According to HSE06 hybrid DFT, C on Hf's site in HfSiO4 (space group I41/amd) (remark: a charge may not be stable; the carriers may be the host's own; the host's gap may be too narrow) has a charge-state transition level (2+/+) referenced to the VBM of 1.11 eV and a charge-state transition level (2+/+) under the CBM of 6.13 eV.